[DFT (LDA)] AgIn2 [R3m], at 2 GPa: computed band gap = 0.0 eV; vs expt.: AgIn2 (C16, I4/mcm) at ambient pressure: band gap = 0 eV (a metal, no gap)
[PBEsol0] Al7N2P3As2 [Cm, no. 8]: computed band gap = 2.2 eV
[HSE06@PBE] cubic CaF2: computed band gap = 9.2 eV; vs expt.: band gap = 12.0 eV (approximate value)
[PBEsol+U] lead zirconium hafnium oxide Pb3ZrHf2O9 [Pmm2, no. 25]: computed band gap = 2.1 eV
[DFT-PBEsol] In3AlAs4 [R3m], on the lattice of In3AlP4: computed band gap = 0.6 eV
[DFT (LDA)] lutetium aluminum oxide LuAl3O6 [R3, no. 146], constrained to the GaAl3O6 lattice: computed band gap = 5.6 eV
[HSE06@PBE] ordered KTa0.5Nb0.5O3 [Pm, no. 6]: computed band gap = 3.8 eV; vs expt.: KTa0.5Nb0.5O3 (alloy): band gap = 3.6 eV
[DFT-PBE] intermetallic CrNi3 [R-3m, no. 166], biaxially strained by -1.2% in the (0001) plane: computed band gap = 0.0 eV